First-principles data

Crystal	Case	Theory	Remark	Gallium-71 quadrupolar coupling C_Q [MHz]	Quadrupolar asymmetry parameter η<sub>Q</sub>
amorphous InGaZnO<sub>4</sub> with a low mass density of 4.75 g cm⁻³	Ga atom (neighbours O at 1.86, 1.86 and 1.89 Å; H at 1.57 Å; nearest metal In at 2.97 Å; 1.57 Å from the defect) at an O vacancy holding one H (charge +1; as H on metal; the missing O was bonded to 2 In and 1 Ga; nearest metals Ga at 1.7 Å, In at 2.1 Å, Zn at 3.3 Å, In at 3.4 Å and In at 3.6 Å)	HSE06 on r2SCAN geometries	such values missed their lab check; a learned potential made the glass; includes a lasting rearrangement of the glass	-18.2	0.33